DFT results

When a Mn substitutional on W in orthorhombic tungsten diphosphide (1-in-12 replacement) is calculated with DFT (PBEsol), the lattice constant a is 3.130 Å, the lattice constant b is 11.10 Å, the lattice constant c is 4.943 Å, the mean distance from the doped site to its 7 nearest neighbours is 2.411 Å and the change in volume per atom is -1.096 %. We ran r2SCAN meta-GGA on a neutral Ge vacancy defect (site 8 of 9) in triclinic Sn₃Ge₉Si₂ (P1) (vs. pure elements, 28 atoms/cell) and found that its formation energy is 1.92 eV. We ran DFT-LDA on orthorhombic Ti₃AlO(110) (Cmcm) (d_slab = 11.6 Å) and found that its work function is 3.68 eV. When a neutral Tl vacancy defect in trigonal LiTl₂GaF₆ (P-3m1) (vs. pure elements, 30 atoms/cell) is calculated with r²SCAN+rVV10, the formation energy is 3.84 eV. When the (001) surface of Y2Ta2C3 (C2/m) (5.4 Å film) is calculated with DFT (PBEsol), the surface energy is 2.11 J/m2. We ran vdW-DF-C09 on orthorhombic NbSiC₂ (Pmn2₁) and found that its density of states within about 0.4 eV of the Fermi level is 0.457 states/eV per atom. We ran DFT (PBEsol) on a Cu substitutional on Co (next to 4 Co, 4 Mn and 4 Ni) in tetragonal Mn₂Co₃Ni₃ (P4mm) (16.7% Cu-doped) and found that its lattice constant a is 3.496 Å, its lattice constant c is 6.914 Å, its mean distance from the doped site to its 12 nearest neighbours is 2.467 Å and its change in volume per atom is 0.403 %. When monoclinic HfTi₂Ru₆Fe₃C₃ (C2/m) is calculated with r2SCAN meta-GGA, the mean distance from Hf to its 12 nearest neighbours is 2.803 Å and the mean distance from Ti to its 12 nearest neighbours is 2.778 Å. We ran r2SCAN meta-GGA on an In substitutional on Ag in orthorhombic silver(III) oxide (Fdd2) (1-in-12 replacement) and found that its substitution energy is -3.87 eV. When a Sr substitutional on La (10-fold site) in rhombohedral La₃Ir₂ (R-3) (5.56% Sr-doped) is calculated with r²SCAN+SOC, the density of states within about 0.4 eV of the Fermi level is 0.717 states/eV per atom. When cubic trichromium silicide (Pm-3n) is calculated with revTPSS, the density of states within about 0.4 eV of the Fermi level is 0.674 states/eV per atom. We ran HSE12s on tetragonal Ru₄Ir₄Ni (I4/mmm) and found that its density of states within about 0.2 eV of the Fermi level is 0.639 states/eV per atom. When a neutral Cu vacancy in Cu2Cr3SbSe8 (R-3m) (28-atom cell) is calculated with r2SCAN meta-GGA, the mean outward shift of the defect site's first shell of neighbours is -0.010 Å and the largest shift of a host atom is 0.113 Å. When a Co substitutional on Cu in stannite copper cadmium tin selenide (I-42m) (1-in-8 replacement) is calculated with r2SCAN meta-GGA (remark: doubtful: the moment doesn't fit the electron count, so bands are partly filled on this k-mesh), the net spin moment of the cell is 2.37 μB and the largest spin moment on one atom is 2.239 μB. When a N substitutional on S (2-fold site) in monoclinic ordered In₀.₅Al₀.₅S (C2/m) (1-in-16 replacement) is calculated with DFT (PBEsol), the density of states within about 0.4 eV of the Fermi level is 0.102 states/eV per atom. When monoclinic Pt₂Ni₈Ga(110) (C2/m) (d_slab = 6.9 Å) is calculated with DFT (PBEsol), the surface energy is 2.59 J/m2. When Mo on a lattice site in silicon-III (1-in-64 replacement) is calculated with DFT-LDA (remark: doubtful: the moment doesn't fit the electron count, so bands are partly filled on this k-mesh), the net spin moment of the cell is 1.75 μB and the largest spin moment on one atom is 1.021 μB. When the (110) surface of Pt2Pd3Cu (P4/mmm) (5.8 Å film) is calculated with HSEsol, the calculated band gap is 0.00 eV. When triclinic Sc₅SeS₅(010) (P-1) (d_slab = 5.5 Å) is calculated with r²SCAN+SOC, the density of states within about 0.2 eV of the Fermi level is 0.380 states/eV per atom. We ran r²SCAN+D3(BJ) on VNi2Te3 (P21/m) and found that its volume is 21.4 Å³/atom. When an Ag substitutional on Mg in orthorhombic Mg₂InSbN₄ (Pmn2₁) (1-in-16 replacement) is calculated with DFT (PBEsol), the net spin moment of the cell is 1 μB and the largest spin moment on one atom is 0.241 μB. When tetragonal Sc₆CuAuAl₄ (I4/mmm) is calculated with r2SCAN meta-GGA (remark: doubtful: the cell and its end members may not have kept one structure), the energy of mixing from Sc3CuAl2 and Sc3AuAl2 in the P4/mmm structure is 2.406 meV/atom. We ran r2SCAN meta-GGA on monoclinic WSb₂S (C2/m) and found that its volume is 24.3 Å³/atom. We ran WC on tetragonal Pd₄Au₃Al(100) (I4/mmm) (d_slab = 10.2 Å) and found that its work function is 5.03 eV. We ran PET-OMAD-S (machine-learned potential) on orthorhombic SrCa₂Zn₂ (Cmmm) and found that its volume is 30.6 Å³/atom. We ran DFT (PBEsol) on orthorhombic Ti₆WIr₅(010) (Cmmm) (d_slab = 19.3 Å) and found that its work function is 4.58 eV. When the (11-20) surface of InAl3As3Sb (P3m1) (4.2 Å film) is calculated with DFT-LDA, the ionization energy is 5.54 eV. We ran DFT (PBEsol) on rhombohedral ordered Sn₀.₈Ge₀.₂Te(11-20) (R-3m) (d_slab = 4.4 Å) and found that its surface energy is 0.27 J/m2. When a neutral Rh vacancy defect in orthorhombic Mo₂RhNi (Pmmm) (32-site supercell) is calculated with r2SCAN meta-GGA, the density of states within about 0.4 eV of the Fermi level is 0.807 states/eV per atom. When cubic Cs₂NaScH₆(110) (Fm-3m) (d_slab = 12.5 Å) is calculated with HSE06 hybrid DFT, the distance between the film's outermost nuclei is 11.96 Å and the shortest distance between two atoms is 1.923 Å. We ran optB88-vdW on the (100) surface of RhPtNi2 (I-4m2) (7.3 Å film) and found that its density of states within about 0.2 eV of the Fermi level is 1.936 states/eV per atom, its spin polarisation near the Fermi level is -25.05 % and its largest spin moment on one atom is 0.632 μB. We ran r2SCAN meta-GGA on a Ni substitutional on Co (3-fold site) in triclinic Rb₅Co₂O₄ (P-1) (1-in-8 replacement) and found that its substitution energy is 0.30 eV.